{"compound": "KCl2F", "space_group": "P4/mmm", "method": "hybrid DFT (HSE06)", "volume [Å³ per atom]": 25.4}
{"compound": "monoclinic La2SiO5", "space_group": "P21/c, monoclinic", "system": "substitutional bromine impurity at the oxygen site (site 4 of 5), sublattice concentration 1/40", "method": "DFT (r2SCAN)", "calculated largest eigenvalue gap in the neighborhood of the Fermi level [eV]": 4.565, "calculated energy gap between occupied and unoccupied states [eV]": 0.339, "measured": "La2SiO5 (P21/c): optical gap = 4.94 eV (undoped, indirect-allowed Tauc plot, diffuse reflectance)"}
{"compound": "1T-TiSe2", "space_group": "P-3m1, trigonal", "system": "substitutional molybdenum impurity at the titanium site, sublattice concentration 1/9", "method": "mBEEF", "remark": "doubtful: it includes the strain energy of another functional's geometry", "substitution energy [eV]": 2.65}
{"compound": "monoclinic Cd3Ga2GeO8", "space_group": "Cm, monoclinic", "system": "neutral cadmium vacancy (site 3 of 3), relative to the pure elements, supercell of 28 atoms", "method": "DFT (PBEsol)", "formation enthalpy [eV]": 5.00}